Calculated properties

compound  symmetry  system  method  remark  result
LiCuHf<sub>4</sub>S<sub>8</sub>  F-43m  -  DFT-PBEsol  -  density of states within about 0.4 eV of the Fermi level 0.336 states/eV per atom
Ga<sub>3</sub>N<sub>2</sub>P  P6<sub>3</sub>mc  1.5 GPa  DFT (r2SCAN)  -  density of states within about 0.4 eV of the Fermi level 0.049 states/eV per atom
Si2Ge2SSe7  Cm  -  vdW-DF-cx  doubtful  density of states within about 0.4 eV of the Fermi level 0.216 states/eV per atom
Cr5P4I4  P3m1  -  revPBE  -  density of states within about 0.4 eV of the Fermi level 0.303 states/eV per atom; spin polarisation near the Fermi level 36.70 %; largest spin moment on one atom 2.768 μB
TaNb<sub>5</sub>CN<sub>5</sub>  P3m1  -  DFT-PBE  -  density of states within about 0.4 eV of the Fermi level 0.439 states/eV per atom
ordered Ni<sub>2</sub>Ge<sub>0.5</sub>Si<sub>0.5</sub>  Pmc2<sub>1</sub>  (100) in-plane biaxial strain of -2.4%  r²SCAN+rVV10  -  density of states within about 0.4 eV of the Fermi level 0.420 states/eV per atom
Cu<sub>6</sub>SeS<sub>5</sub>  Cm  -  rSCAN  -  density of states within about 0.4 eV of the Fermi level 0.337 states/eV per atom
E-phase TiNiSi  -  (010) in-plane biaxial strain of -1%  DFT-PBEsol  -  density of states within about 0.4 eV of the Fermi level 0.539 states/eV per atom; energy relative to the unstrained cell 2.664 meV/atom; mean in-plane stress, positive in tension -3.198 GPa
Ti<sub>2</sub>InCN<sub>2</sub>  Cm  -1% [100] uniaxial strain  DFT-PBE  doubtful: the average over energy may be far from the value at the Fermi level itself, and can even change the other way  density of states within about 0.4 eV of the Fermi level 0.294 states/eV per atom
ordered Ta<sub>1.5</sub>Nb<sub>1.5</sub>CS<sub>2</sub>  P-3m1  -  DFT-PBE  -  density of states within about 0.4 eV of the Fermi level 0.692 states/eV per atom
Be3Ti  R-3m  +2.4% uniaxial strain along [11-20], other dimensions held  DFT-PBEsol  -  density of states within about 0.4 eV of the Fermi level 0.533 states/eV per atom; spin polarisation near the Fermi level -9.13 %; largest spin moment on one atom 0.598 μB; energy relative to the unstrained cell 4.498 meV/atom; uniaxial stress, positive in tension 5.843 GPa
Sr<sub>3</sub>Rh<sub>2</sub>S<sub>7</sub>  I4/mmm  -  DFT-PBEsol  -  density of states within about 0.4 eV of the Fermi level 0.516 states/eV per atom
TaNb<sub>6</sub>C<sub>7</sub>  P-6m2  using the TaNb<sub>6</sub>N<sub>7</sub> cell parameters  DFT-PBE  -  density of states within about 0.4 eV of the Fermi level 0.712 states/eV per atom
CsErSe4  #125  ε_[001] = +0.8%, uniaxial  DFT-PBEsol  not the ground state  density of states within about 0.4 eV of the Fermi level 0.886 states/eV per atom; spin polarisation near the Fermi level -80.21 %; largest spin moment on one atom 2.635 μB; energy relative to the unstrained cell 0.380 meV/atom; uniaxial stress, positive in tension 0.438 GPa
Pb6C5  C2/m  on the lattice of Sn6C5  DFT-PBE  -  density of states within about 0.4 eV of the Fermi level 0.329 states/eV per atom
Au<sub>4</sub>In<sub>7</sub>Sb  Amm2  3 GPa  LAK  -  density of states within about 0.4 eV of the Fermi level 0.317 states/eV per atom